compound  space group  system  theory  result  expt.
RbCuC2  P42/mmc, no. 131  -  r2SCAN  E_form 0.23 eV/atom  -
alpha-NaOH  Cmcm  -  HSE06  computed bandgap energy 4.92 eV  -
Li2Si2O5  P1, no. 1  -  PBEsol  mass density 2.26 g/cm³  Li2Si2O5 (phase not stated): density = 2.45 g/cm³ (single crystal)
CuCl  F-43m, no. 216  NM calculation  r2SCAN  E_form -0.29 eV/atom  CuCl (nantokite, F-43m): formation enthalpy = -137.2 kJ/mol, or -0.711 eV/atom (298 K)